Calculated properties

HSE06//r2SCAN+rVV10 run on (111)-oriented bixbyite Y2O3 with 1.5 oxygen atoms per nm² of its clean surface exchanged for bromine at 2 Br per O, 1.94 nm² supercell finished: change in the vacuum level from the unmodified surface, with potentials aligned deep in the slab = 1.06 eV
CCSD(T)//ωB97X-D3(BJ) run on the gas-phase dissociative ionization e⁻ + GaCl2(NEtMe) → GaCl(NEtMe)⁺ + Cl + 2 e⁻ (remark: not checked against measurements) finished: 0 K thermochemical threshold energy = 11.32 eV
binary-encounter-Bethe (BEB) theory on G0W0 levels//ωB97X-D3(BJ) run on gaseous GaBr3(SMe2), name: tribromo(dimethyl sulfide)gallium (remark: not checked against measurements) finished: total electron impact ionisation cross-section at 100 eV = 24.0 Å², total electron impact ionisation cross-section at 200 eV = 18.5 Å², total electron impact ionisation cross-section at 500 eV = 10.7 Å², total electron impact ionisation cross-section at 1000 eV = 6.51 Å²
HSE06 on r2SCAN+rVV10 geometries run on zinc blende AlN co-doped with 4.17% Sr and 4.17% Ti on the cation sites, zero pressure, one Al44Sr2Ti2N48 SQS (remark: not checked against measurements) finished: relative energy with respect to the wurtzite phase = 74.9 meV per formula unit
r2SCAN on HSE06 geometries run on rutile GeO2 (space group P42/mnm), N_O–Si_Ge center, charge 0, spin 1/2, about C2v symmetry, nucleus: O with 3 Ge at 1.89 to 1.90 Å, 2.51 Å from the atom with the most spin finished: ¹⁷O quadrupolar coupling constant C_Q = 7.48 MHz, Voronoi spin population of the atom = 0.001 electrons
RPBE//r2SCAN+rVV10 run on 4H-SiC(11-20) dosed from the pristine state to 3.7 adsorbed HCl per nm², removal of one surface atom as SiCl(g), 1.07 nm² supercell (remark: not checked against measurements; an upper bound) finished: energy required for removal at the least strongly held site found, any ligands being taken from the surface = 7.63 eV
HSE06 on r2SCAN geometries run on amorphous In-Ga-Zn-O (In:Ga:Zn = 2:3:1), Ga atom (neighbours O at 1.87, 1.87 and 1.99 Å; nearest metal Ga at 2.82 Å; 1.98 Å from the defect) with the most spin in its sphere at an O vacancy holding one H (charge 0; as H on metal; the missing O was bonded to 2 In and 2 Ga; nearest metals Ga at 2.0 Å, Ga at 2.0 Å, In at 2.5 Å, In at 2.5 Å and In at 3.5 Å) (remark: a learned potential made the glass; this form is never the stable one in HSE06) finished: s-channel spin population in the atom's projector augmented-wave sphere = 0.164 electrons, n_p↑ − n_p↓ within the atomic PAW sphere = 0.127 electrons, d-projected spin population within the atomic PAW sphere = 0.003 electrons
PBE0-D3(BJ) on r2SCAN+rVV10 geometries run on amorphous SiOCN containing 11 atomic percent hydrogen (modeled as Si40O40N18C10H14), reaction Si-O + HCl → Si-Cl + H-O of one molecule with one Si-O bond, scissile bond of 1.62 Å chosen to give a low-energy transition structure, attacked Si center bearing 3 O and 1 N, departing O 2-fold coordinated by Si with a bond angle of 111° (remark: the glass is a bond-switching model; the attacked bond doesn't fully break) finished: theoretical supercell bandgap at the Γ point in the transition state = 6.43 eV, theoretical Γ-point band gap of the product supercell = 6.50 eV
transition-state theory on r2SCAN+rVV10 run on glassy GeSe, reaction Ge-Ge + HF → Ge-F + H-Ge of one molecule with one Ge-Ge bond, attack on Ge bonded to 2 Se and 2 Ge at one representative 2.5 Å bond, displacing Ge bonded to 2 Se and 2 Ge at 92°, 99° and 144° to the breaking bond (remark: not checked against measurements; a learned potential made the glass; no tunnelling or back reaction) finished: common logarithm of the preexponential factor A in s⁻¹ (T = 900 °C, zero-point contribution included) = 12.5
r2SCAN+rVV10 run on otherwise clean GaN(10-10) surface, reaction NH3(g) + C2H5* → NH2* + C2H6(g) (exchange with a surface group; the molecule's H atom bonds to the surface group's C atom, and the rest of the molecule stays on the surface) at a surface Ga atom, H on an adjacent N, 1.32 nm² surface cell finished: Bader charge of reacting Ga (TS) = 1.65 e, Bader charge of reacting C (TS) = -0.38 e, Bader charge of reacting N (TS) = -1.26 e, Bader charge of reacting H (TS) = 0.32 e
ωB97M-V//ωB97X-D3(BJ) run on vapor-phase conversion of AlH(CH3)2 and SiCl(CH3)3 into AlH(CH3)Cl and Si(CH3)4 by exchange of ligands (remark: not checked against measurements) finished: enthalpy change of the reaction at 298 K = -55.0 kJ mol⁻¹, molar Gibbs energy change on reaction at 100 °C and a pressure of 1 bar = -49.0 kJ mol⁻¹, molar Gibbs energy change on reaction at 200 °C and a pressure of 1 bar = -47.7 kJ mol⁻¹, molar Gibbs energy change on reaction at 300 °C and a pressure of 1 bar = -46.4 kJ mol⁻¹, molar Gibbs energy change on reaction at 400 °C and a pressure of 1 bar = -45.2 kJ mol⁻¹
DFT (r2SCAN) run on an extra Cl atom in amorphous W4N, in one cell, at the highest saddle of the easiest endless path, with nearby atoms W 2.29, W 2.33, W 2.37, N 2.58, W 2.58, W 2.83, W 2.90 Å away (remark: a learned potential made the glass; no mode is imaginary here, as the unstable one also moves the host) finished: frequency of the lowest of three localized Cl vibrations with the host held fixed = 121 1/cm, Cl local vibrational mode (LVM) frequency (middle of three, fixed host) = 303 1/cm, highest of the three Cl vibrational frequencies with host atoms fixed = 403 1/cm
DFT (r2SCAN) run on sinoite (N2OSi2), B_Si–C_N center, charge 0, atom: Si with 1 O at 1.62 Å, 2 N at 1.71 to 1.72 Å and 1 C at 1.87 Å, 1.9 Å from the defect finished: ground-state Bader charge of Si = 3.06 e, change in Si Bader charge relative to the perfect crystal = -0.07 e
hybrid DFT (HSE06) run on N_O near the a-Al2O3/a-InGaZnO4 interface, 2-coordinated site (all Al) in amorphous Al2O3, 2.6 Å away from interface 2 (remark: one site in one model; shallow levels aren't counted; includes a wider rearrangement of the stack; a more oxidized form may be more stable; a charge that is stable in HSE06 wasn't tried in r2SCAN; its depth differs with its charge) finished: stable defect charge at E_F − E_V = 0, with E_V that of a-InGaZnO4 = 5 e, most stable charge state when E_F lies at the CBM of a-InGaZnO4 = 0.00 e
binary-encounter-Bethe (BEB) theory on G0W0 levels//ωB97X-D3(BJ) run on gaseous Al(OMe)2, name: dimethoxoaluminium (remark: not checked against measurements) finished: total electron impact ionisation cross-section at 70 eV = 12.7 Å², total electron impact ionisation cross-section at 100 eV = 12.4 Å², total electron impact ionisation cross-section at 200 eV = 9.99 Å², total electron impact ionisation cross-section at 500 eV = 5.93 Å², total electron impact ionisation cross-section at 1000 eV = 3.61 Å²
DFT (r2SCAN) run on amorphous In-Zn oxide (In:Zn = 1:5), O atom (bonded to 2 In and 2 Zn; 3.59 Å from the defect) at interstitial H (charge -1; as a hydroxyl; nearest metals Zn at 2.5 Å, Zn at 2.5 Å, Zn at 2.6 Å, Zn at 2.7 Å and In at 2.9 Å) (remark: such values missed their lab check; a learned potential made the glass; it may ionize in a larger cell; metals trap two of the electrons, and in HSE06 such forms are almost never as stable as charge +1; includes a lasting rearrangement of the glass) finished: ¹⁷O quadrupolar coupling constant C_Q = 2.75 MHz, quadrupolar asymmetry parameter η_Q = 0.34
RPBE+D4 run on Cu at the coincidence interface of Ir(111) with two sheets of graphene, one solute atom per 0.83 nm², matched at 13:16 surface cells, rotated by 13.9°, graphene strained by -0.5% and -0.5% (remark: the same calculation in r2SCAN missed its lab check; an idealized interface, with no sites tried inside the graphene) finished: Rice-Wang strengthening potency per solute atom for solute remaining on graphene after fracture (negative for an embrittler) = 3.48 eV
r2SCAN ΔSCF on r2SCAN+rVV10 geometries run on bare monoclinic HfO2(-111), C atom (in C12H10Co2O6; bonded to 3 C and Co) of reacted dicobalt hexacarbonyl tert-butylacetylene (rearranged), coverage 0.76 per nm² (remark: its lab check passed, but had no case like this; other products may be lower; less sure, as electrons probably drifted into a level that the hole pulls down) finished: C 1s binding energy (referenced to the vacuum level of the adsorbate-free surface, calibrated to one measured line) = 290.42 eV
LAK ΔSCF on r2SCAN geometries run on a-In-Ga-O (cation ratio In:Ga = 1:5), O atom (of a hydroxyl; neighbours Ga at 1.89 Å (which has 4 O), Ga at 1.91 Å (5 O); H at 0.972 Å; 0.97 Å from the defect) at interstitial H (charge -1; as a hydroxyl; nearest metals Ga at 2.5 Å, Ga at 2.6 Å, Ga at 2.8 Å, Ga at 3.0 Å and Ga at 3.2 Å) (remark: a learned potential made the glass; metals trap two of the electrons, and in HSE06 such forms are almost never as stable as charge +1; includes a lasting rearrangement of the glass; without the cell's charged background, about 0.2 eV higher per unit of positive charge) finished: XPS chemical shift ΔE_b of the O 1s level relative to its mean in the defect-free film = 2.08 eV
HSE06 ΔSCF run on slab of GaN with Si3N4-covered polar faces, N atom (bonded to 1 N at 1.64 Å, 2 Si at 1.78 to 1.82 Å and 1 Ga at 2.06 Å; 2.7 Å from the defect's centre; 1.3 Å into the amorphous Si3N4 from the interface at the Ga face (0001) of GaN) at an N dangling bond (backed by two Si and one Ga) (charge +1; 1.3 Å into the amorphous Si3N4 from the interface at the Ga face (0001) of GaN) in a stack (remark: atoms' shifts narrowly missed their lab check; one small model of the interface; includes a wider rearrangement of the stack) finished: ΔBE (N 1s, same atom, with defect minus without) = 2.51 eV
LAK on r2SCAN geometries run on a-Ga-Zn-O (cation ratio Ga:Zn = 2:1), O atom (bonded to 2 Ga and 1 Zn; 3.74 Å from the defect) at interstitial H (charge -1; as a hydroxyl; nearest metals Ga at 2.4 Å, Ga at 2.4 Å, Ga at 2.6 Å, Ga at 2.9 Å and Ga at 3.0 Å) (remark: such values missed their lab check; a learned potential made the glass; metals trap two of the electrons; includes a lasting rearrangement of the glass) finished: ¹⁷O quadrupolar coupling constant C_Q = 5.32 MHz
hybrid DFT (HSE06) run on amorphous indium magnesium oxide (In:Mg = 5:1 in atomic ratio) with interstitial hydrogen, 145-atom supercell, sample 2, E_F at the CBM, referenced to ½H2 (remark: a learned potential made the glass; not checked against measurements) finished: E_form (q = +1, most stable site) = -1.54 eV, formation energy at the energetically preferred site for net charge -1, taking only the hydride form for the -1 state = 0.94 eV
r2SCAN+rVV10 on rev-vdW-DF2 geometries run on clean Ru(0001) single-crystal surface, ordered monolayer of the thiol C6H5F9S (R-SH → RS* + ½ H2, R = 1H,1H,2H,2H-perfluorohexyl) (remark: not checked against measurements; a small difference, which magnifies errors) finished: incremental reaction energy per added molecule (2.27 → 2.65 nm⁻², negative if exothermic) = -3.4 eV, incremental reaction energy per added molecule (2.65 → 3.17 nm⁻², negative if exothermic) = -2.6 eV
DFT (r2SCAN) run on N-decorated O vacancy near the interface of amorphous La2O3 on amorphous SiO2, 0.5 angstroms inside the La2O3 (amorphous) from interface 1 (remark: one site in one model; not checked against measurements) finished: N binding energy at fixed charge state q = +1 (free-atom reference, positive = bound) = 4.97 eV, N binding energy at fixed charge state q = 0 (free-atom reference, positive = bound) = 5.07 eV, N binding energy with E_F at midgap of a-La2O3 (free-atom reference, positive = bound) = 5.90 eV, N binding energy with E_F at the conduction band edge of a-La2O3 (free-atom reference, positive = bound) = 7.77 eV
RPBE//r2SCAN+rVV10 run on β-PbF2(111) surface, ligand transfer F* + SiHCl(CH3)2 → Cl* + SiHF(CH3)2, which hands Cl to a top Pb atom (originally bonded to 7 F), 1.35 nm² supercell (remark: not checked against measurements; may include a rearrangement of the surface; other bonds change too) finished: energy change from the most tightly bound state found to the separated products = 0.06 eV
DFT (r2SCAN) run on CoAl (space group Pm-3m), under a constant hydrostatic tension of 2 GPa, in tension along [111], other stresses relaxed, stress and strain counted from the hydrostatic state (remark: run without spin, though a magnetic state lies lower at the highest stress) finished: length of the most stretched Co–Al bond at 27.5% tensile strain = 3.124 Å, length of the most stretched Co–Al bond at 30% tensile strain = 3.185 Å, length of the most stretched Co–Al bond at 32.5% tensile strain = 3.247 Å
r2SCAN on HSE06 geometries run on rock-salt MgO, Na_Mg–Ti_Mg center, charge 0, spin 1/2, about Cs symmetry, nucleus: O with 1 Ti at 2.07 Å and 5 Mg at 2.12 to 2.18 Å, 2.07 Å from the atom with the most spin (remark: in a test radical the isotropic part was over 25% off the all-electron value) finished: ¹⁷O Fermi contact term = 1.59 MHz, uniaxial hyperfine constant b of the oxygen-17 nucleus (A∥ = a + 2b) = 0.30 MHz
r2SCAN+rVV10 run on SiO2(101) (α-cristobalite, 4.9 single silanols/nm²), band of the O-H stretch of hydrogen-bonded OH bonded to Si (the higher in wavenumber of 2 such; one mode per cell) at the reacting site after the step O-H* + Mo(NMe2)4 → O-Mo(NMe2)3* + HNMe2, 1.6 nm² surface cell (remark: not checked against measurements; the product may have lower forms) finished: integrated IR absorption intensity per cell, polarised along the surface normal = 14 km/mol
DFT (r2SCAN) run on a-Ga-Zn-O (cation ratio Ga:Zn = 1:5), O atom (bonded to 4 Zn; 3.79 Å from the defect) at an O vacancy (charge +2; the missing O was bonded to 1 Ga and 3 Zn; nearest metals Zn at 2.0 Å, Zn at 2.4 Å, Zn at 2.6 Å, Ga at 2.6 Å and Zn at 3.0 Å) (remark: such values missed their lab check; a learned potential made the glass) finished: ¹⁷O quadrupolar coupling constant C_Q = 1.45 MHz, quadrupolar asymmetry parameter η_Q = 0.65
HSE06//r2SCAN+rVV10 run on originally pristine wurtzite-type ZnO(10-10) surface carrying 11.9 H adatoms per nm², reaction 1/2 H2(g) → H(surface), 1.34 nm² supercell (remark: not checked against measurements; a rebuilt layer, which a real surface needn't reach) finished: average reaction energy from zero to this coverage = -0.33 eV, average reaction energy from 8.9 per nm² to this coverage = -0.38 eV
DFT (r2SCAN) run on BN (space group F-43m), Si on B's site next to a vacancy of B, in its lowest form at each charge (remark: not checked against measurements) finished: double acceptor level (-1/-2) above E_v = 2.44 eV, pressure derivative of the (-1/-2) level position above the valence-band maximum = 6 meV/GPa, ∂(E_CBM − ε(-1/-2))/∂P = -3 meV/GPa
DD-r2SCAN run on monoclinic O2Zr (space group P21/c), Sr_Zr defect, N↑ − N↓ equivalent to 0 μB at q = 0 and 1 μB at q = -1, higher-lying local minimum at q = 0 (remark: a lower electronic state was found; one charge is never the lowest (negative U); from an extrapolated curve; such values missed their lab check) finished: reorganization energy in charge state -1, from the optimized geometry of charge state 0 = 4.22 eV, Huang–Rhys factor for lattice relaxation after the charge-state change 0 → -1, evaluated in charge state -1 = 110